Calculated properties

formula & space group & method & result \\
\hline
AuSb2 & P-3m1 & r2SCAN+rVV10 & minimum Au–Sb interatomic distance 2.80 Å \\
C30H28O4S4 & P-1, triclinic & r2SCAN+rVV10 & minimum H–O interatomic distance 0.98 Å; minimum C–H interatomic distance 1.08 Å; minimum C–O interatomic distance 1.34 Å; minimum C–C interatomic distance 1.38 Å; minimum C–S interatomic distance 1.76 Å \\